DFT results

Calculations on niobium on the molybdenum sublattice at the (110) stacking fault in tetragonal molybdenum disilicide (I4/mmm) (displacement vector 1/4[1-11]) with PBEsol on r²SCAN geometries (remark: not checked against measurements) yield a segregation energy (on the site nearest the fault plane, negative if bound) of -0.006 eV and a segregation energy (on the lowest site near the fault, negative if bound) of -0.088 eV.
With HSE06-D3(BJ)//r²SCAN+rVV10, we obtain for the reaction [C6H6N]* + HfCp2Cl2 → Cl* + [C6H6N]Hf(C5H5)2Cl (HfCp2Cl2 = dichlorobis(cyclopentadienyl)hafnium) at a full inhibitor layer of aniline (bound by aniline + OH* → C6H6N* + H2O; 4.2 per nm²) on amorphous HfO2 surface with an OH density of 6.7 nm⁻² (supercell area of 1.19 nm²) (remark: not checked against measurements; one patch of a glass that a learned potential made) a transition-state energy (relative to the separated reactants) of 1.47 eV, an activation barrier (from the adsorbed state) of 2.26 eV, a reaction energy (from the separated reactants to the adsorbed products) of -0.54 eV and a reaction energy (from the separated reactants to the separated products) of 0.67 eV.
Calculations on SiMeCl3 adsorbed on bare Ge(100), with buckled dimers (p(2×2)) (coverage 0.78 per nm², reacted: split into SiCH3Cl2 (on Ge) and Cl (on Ge), 1 Si-Cl bond opened) with ωB97M-V//r²SCAN+rVV10 (remark: the same calculation in r2SCAN+rVV10 missed its lab check; other products may be lower) yield a reactive adsorption energy from the gas (negative if exothermic) of -1.85 eV.
Calculations on single Na atom on freestanding 1T-PtSe2 monolayer with two Se vacancies at nearest sites on opposite faces (at its landing site) with r²SCAN+rVV10 (remark: this method missed its lab check) yield a distance from the sheet's mid-plane of 2.28 Å.
With r²SCAN+rVV10, we obtain for the band of the C-H stretch of CH3 bonded to N (the higher in wavenumber of 2 such; 3 modes per cell) at the reacting site after the step O-H* + SiMe2(NMe2)2 → O-SiMe(NMe2)2* + CH4 on a-SiO2 (4.1 OH/nm²) (simulation cell of 1.5 nm²) (remark: such values missed their lab check in r2SCAN+rVV10; one small patch, and a learned potential made the glass; the product may have lower forms) a harmonic wavenumber of the band's lowest mode of 3041 cm-1 and a harmonic wavenumber of the band's highest mode of 3050 cm-1.
Calculations on an O-on-N antisite (O_N) in sinoite (disilicon dinitride oxide) (C1-symmetric defect with net charge +1) with PBEsol at r²SCAN's lattice yield a mean distance from O to 3 Si neighbours (for the defect's O) of 1.786 Å.
Calculations on the Σ3(441)/(225)[1-10] asymmetric tilt GB in bcc Mo with r2SCAN yield a shortest Mo-Mo distance of 2.45 Å.
With r²SCAN+rVV10, we obtain for the etch step (*C)3Si(OH) + HCl(g) → (*C)3SiCl + H2O(g) (HCl replacing OH) on 4H-SiC(0001), with one OH on each top Si atom (0.98 nm² cell) (remark: this method missed its lab check on barriers; on the hexagonally stacked one of this polytype's two terraces; the saddle may be that of another motion) an activation barrier (from the adsorbed state) of 2.65 eV, a transition-state energy (relative to the separated reactants) of 2.31 eV and a reverse barrier (from the adsorbed products) of 2.39 eV.
With transition-state theory on RPBE//r²SCAN+rVV10, we obtain for the reaction NMe2* + H* → HNMe2 (ligand's removal by adsorbed hydrogen; following HNMe2 → NMe2* + H*) on bare Ru(0001) (1.01 nm² cell) (remark: not checked against measurements; the products lie above the transition state) a log10 of the rate constant of crossing the barrier in s⁻¹ (100 °C) of -1.2, a log10 of the rate constant of crossing the barrier in s⁻¹ (200 °C) of 2.0, a log10 of the rate constant of crossing the barrier in s⁻¹ (300 °C) of 4.1 and a log10 of the rate constant of crossing the barrier in s⁻¹ (400 °C) of 5.6.
With ωB97X-D3(BJ), we obtain for gaseous GeH3(SMe) (name: (methanethiolato)germane) a zero-point energy of 1.718 eV.
Calculations on WH on W(110) with rev-vdW-DF2 yield a shortest bond from adsorbate W to surface W of 2.46 Å, a shortest bond from adsorbate H to surface W of 1.86 Å and a W-H bond length within the adsorbate of 1.90 Å.
With transition-state theory with Eckart tunneling on ωB97M-V//ωB97X-D3(BJ), we obtain for the gas-phase silylation Zn(C2H5)2 + SiH4 → Zn(C2H5)(SiH3) + C2H6 (remark: not checked against measurements) a log10 of the reaction probability per collision (100 °C, high-pressure limit) of -27.1, a log10 of the reaction probability per collision (200 °C, high-pressure limit) of -22.2, a log10 of the reaction probability per collision (300 °C, high-pressure limit) of -19.0 and a log10 of the reaction probability per collision (400 °C, high-pressure limit) of -16.7.
Calculations on the reaction 7/6 [Al(N(CH3)2)3]2(g) + TiCl4(g) → TiAl(s) + 4/3 AlCl3(g) + 7/2 HN(CH3)2(g) + 7/2 CH3NCH2(g) with optB88-vdW//rev-vdW-DF2 (remark: this method missed its lab check, putting depositions too far uphill) yield an electronic reaction energy of 8.67 eV, a reaction free energy with each gas at 1 bar (200 °C) of 3.22 eV, a reaction free energy with each gas at 1 bar (300 °C) of 2.18 eV and a reaction free energy with each gas at 1 bar (400 °C) of 1.15 eV.
With optB88-vdW//rev-vdW-DF2, we obtain for CH3C-covered Si-terminated NiSi2(111) (A = 1.15 nm²) (remark: not checked against measurements) a mean formation energy per adsorbate (0.9 per nm², against CH4(g) and H2(g)) of 2.45 eV.
Calculations on interstitial N (N_i) in β-silicon nitride (charge 0, spin 1/2, about Cs symmetry, nucleus: Si with 4 N at 1.72 to 1.74 Å, 4.25 Å from the atom with the most spin, mean of 2 alike) with HSE06 yield a net spin on the atom (in its Voronoi cell) of 0.003 electrons, a net s spin on the atom (in its PAW sphere) of 0.001 electrons and a net p spin on the atom (in its PAW sphere) of 0.002 electrons.
Calculations on the gas-phase ligand exchange MoH2Cp2 + AlH3 → MoH3Cp + AlH2Cp with r²SCAN-D4//ωB97X-D3(BJ) (remark: not checked against measurements) yield a reaction enthalpy at 298 K of 226.2 kJ/mol.